DFT results

## Fm-3m Al(100) on C2221 BaNb2O6(021)
r2SCAN+rVV10 results
shortest interatomic distance across the interface: 1.81 Å
dipole-induced potential shift at the interface: 1.19 eV

## Cmce Ga (001) deposited on I4<sub>1</sub>/a CaZnF<sub>4</sub> (001)
r2SCAN+rVV10 results
shortest interatomic distance across the interface: 2.34 Å
dipole-induced potential shift at the interface: 0.32 eV

## Pm-3m ZrIr3(110) on Cc Cu2GeSe3(010)
r2SCAN+rVV10 results
shortest interatomic distance across the interface: 2.36 Å
dipole-induced potential shift at the interface: -0.09 eV

## Fm-3m HfN(100) on Pnma BaSi2O5(100)
r2SCAN+rVV10 results
shortest interatomic distance across the interface: 2.41 Å
dipole-induced potential shift at the interface: 2.52 eV